Computed values

Crystal; Space group; System; Method; Remark; Result
NiSi; Pnma; Pt-H pair (Pt on Ni's site and interstitial H), MnP type structure, 96-site supercell; r²SCAN; -; Pt-H distance (in the most stable configuration found) 3.38 Å
a shorted capacitor of tetragonal (P4mm) PbTiO3 (001) between RuO2-ended SrRuO3(001) electrodes; -; 17 cation planes thick, ending in PbO, cubic perovskite SrRuO3 strained to fit the film, abrupt single-domain model, with Ca in place of all the outermost cations at its top interface, polarized away from the top interface; TASK on r²SCAN+rVV10 geometries; "not checked against measurements; sensitive to spin; a band edge is near the Fermi level in r2SCAN+rVV10, so carriers may spill into the film; a band edge is near the Fermi level in r2SCAN+rVV10, so carriers may spill into the film in the reference capacitor"; shift of the top interface's electron barrier from the stoichiometric interface's 0.17 eV